DFT results

Crystal, System, Functional, Remark, Result
"Si(100)-(2×1), with one H on each dimer atom", "loss peak (mostly the Si-H stretch of SiH bonded to three Si) in the infrared difference spectrum (after less before, reacting groups only, field normal to the surface, 20 cm-1 line width) of the step Si-H* + Hf(NEtMe)4 → Si-NEtMe* + HfH(NEtMe)3, 1.2 nm² cell", r2SCAN+rVV10, the product may have lower forms, harmonic wavenumber 2156 cm-1
N-terminated NaCl-type TaN(111)/fcc Al(111) heterostructure, "stack order bottom → top, 13:16 coincidence-lattice match, strained by at most 0.4%, twist angle 14° between consecutive crystals' close-packed rows", LAK + Landauer transport, the same calculation in r2SCAN missed its lab check on sharp joins of pure metals; an idealized interface, specific resistance 4.01 fΩ m²; mean electron reflection probability (incident from the lower TaN) 87.2 %; mean electron reflection probability (incident from the upper Al) 84.6 %; Landauer conductance per area 0.2141 ×10¹⁵ S/m²